{"formula": "SnS2", "sg": "P-3m1", "case": "1T polytype, in tension along [2-1-10], other stresses relaxed", "xc": "r2SCAN+rVV10", "remark": "past the first instability in r2SCAN+rVV10", "ΔV/V0 at 17.5% tensile strain [%]": 5.2, "ΔV/V0 at 20% tensile strain [%]": 5.8, "ΔV/V0 at 22.5% tensile strain [%]": 6.4, "ΔV/V0 at 25% tensile strain [%]": 6.7, "ΔV/V0 at 27.5% tensile strain [%]": 7.2, "ΔV/V0 at 30% tensile strain [%]": 7.7}
{"formula": "AlP", "sg": "F-43m", "case": "in shear on (111) along [11-2], other stresses relaxed", "xc": "r2SCAN", "volumetric strain at a shear strain of 21% [%]": -1.6, "volumetric strain at a shear strain of 24.5% [%]": -2.3, "volumetric strain at a shear strain of 28% [%]": -3.0, "volumetric strain at a shear strain of 31.5% [%]": -3.8, "volumetric strain at a shear strain of 35% [%]": -4.7, "volumetric strain at a shear strain of 38.5% [%]": -5.8}
{"formula": "GaAs", "sg": "F-43m", "case": "ordered alloy with Si on 1 of 8 Ga sites, neutral Ga7SiAs8 cell of symmetry F-43m, in shear on (111) along [11-2], other stresses relaxed", "xc": "r2SCAN", "volumetric strain at a shear strain of 1.4% [%]": 0.0, "volumetric strain at a shear strain of 3.5% [%]": -0.1, "volumetric strain at a shear strain of 7% [%]": -0.4, "volumetric strain at a shear strain of 10.5% [%]": -0.8, "volumetric strain at a shear strain of 14% [%]": -1.3, "volumetric strain at a shear strain of 17.5% [%]": -1.7}
{"formula": "Nb", "sg": "Im-3m", "case": "sheared along [1-10] on (110), cell otherwise free to relax", "xc": "r2SCAN", "remark": "past the first instability in r2SCAN", "volumetric strain at a shear strain of 22.8% [%]": 1.6, "volumetric strain at a shear strain of 24.5% [%]": 1.8}
{"formula": "FeAl", "sg": "Pm-3m", "case": "stretched along [111], otherwise unconstrained", "xc": "r2SCAN", "remark": "a lower, probably false magnetic state was set aside; run without spin, though a magnetic state lies lower at the highest stress", "ΔV/V0 at 1% tensile strain [%]": 0.6, "ΔV/V0 at 2.5% tensile strain [%]": 1.6, "ΔV/V0 at 5% tensile strain [%]": 3.1, "ΔV/V0 at 7.5% tensile strain [%]": 4.6, "ΔV/V0 at 10% tensile strain [%]": 6.1, "ΔV/V0 at 12.5% tensile strain [%]": 7.4}
{"formula": "CoSi2", "sg": "Fm-3m", "case": "fluorite structure, P = −2 GPa, (001)[110] shear, remaining stress components relaxed, shear stress and strain measured from the hydrostatically stretched reference", "xc": "r2SCAN", "remark": "the structure may change to another form before the highest stress; past the first instability in r2SCAN", "volumetric strain at a shear strain of 14.9% [%]": 0.8, "volumetric strain at a shear strain of 15.8% [%]": 1.0, "volumetric strain at a shear strain of 17.5% [%]": 1.1, "volumetric strain at a shear strain of 21% [%]": 1.5, "volumetric strain at a shear strain of 24.5% [%]": 2.1, "volumetric strain at a shear strain of 28% [%]": 2.8}
{"formula": "Mo", "sg": "Im-3m", "case": "ordered alloy with silicon at a site fraction x = 1/16 on the molybdenum sublattice, Mo15Si (Pm-3m), neutral cell, [100] uniaxial tension with lateral and shear stresses relaxed", "xc": "r2SCAN", "ΔV/V0 at 15% tensile strain [%]": 4.7}
{"formula": "Co", "sg": "P63/mmc", "case": "stretched along [2-1-10], otherwise unconstrained", "xc": "PBEsol", "ΔV/V0 at 8.8% tensile strain [%]": 2.8, "ΔV/V0 at 10% tensile strain [%]": 2.9}
{"formula": "NiAl", "sg": "Pm-3m", "case": "[100] tensile test under a steady hydrostatic tensile preload of 2 GPa, otherwise free to deform, stress and strain zeroed after preloading", "xc": "r2SCAN", "remark": "past the first instability in r2SCAN", "ΔV/V0 at 55% tensile strain [%]": 22.3, "ΔV/V0 at 57.5% tensile strain [%]": 24.1, "ΔV/V0 at 60% tensile strain [%]": 25.8, "ΔV/V0 at 62.5% tensile strain [%]": 27.6, "ΔV/V0 at 65% tensile strain [%]": 29.3, "ΔV/V0 at 67.5% tensile strain [%]": 31.1}